{"formula": "CoPtSn8", "sg": "C222", "xc": "WC", "remark": "doubtful: it includes the strain energy of another functional's geometry", "energy of mixing from PtSn4 and CoSn4 in the Ccce structure [meV/atom]": -9.714}